Computed values

Crystal	Space group	Case	Theory	Remark	Surface formation energy [J m-2]
tetragonal ZrTi2C3(110) surface	I4/mmm, no. 139	6.7 Å thick film	hybrid DFT (HSE06)	doubtful: it includes the strain energy of another functional's geometry	1.6
Rb2AgNbSe4	Fddd	(100) surface, 7.5 Å film	SCAN+rVV10	doubtful: it includes the strain energy of another functional's geometry	1.0
tetragonal RhCo(110) surface	P4mm, no. 99	5.5 Å thick film	DFT (PBEsol)	-	2.8
cubic RhBiSe(001) surface	P2_13, no. 198	6.3 Å thick film	vdW-DF-cx	doubtful: it includes the strain energy of another functional's geometry	0.9
KCN	Cc	(010) surface, 4.4 Å film	DFT (PBEsol)	-	0.2
triclinic Zn3Sb2(100) surface	P-1, no. 2	4.2 Å thick film	PET-OMat-S (machine-learned potential)	-	0.2
MgLa3Al	Cmcm	(001) surface, 10.9 Å film	DFT (PBEsol)	-	0.9
rhombohedral YBiO3(0001) surface	R-3, no. 148	19.7 Å thick film	DFT (LDA)	doubtful: it includes the strain energy of another functional's geometry	1.3
tetragonal NaAcPb2S4(100) surface	I4/mmm, no. 139	14.8 Å thick film	hybrid DFT (HSE06)	-	0.3
Y5CuTe4	I4/m	(110) surface, 13.4 Å film	r²SCAN+SOC	doubtful: it includes the strain energy of another functional's geometry	0.6
rhombohedral ordered Zr0.5Ti0.5NiGe(11-20) surface	R3m, no. 160	4.0 Å thick film	MACE-MPA-0 (machine-learned potential)	-	1.8
cubic SnO2(001) surface	Fd-3m, no. 227	4.5 Å thick film	DFT (r2SCAN)	-	1.0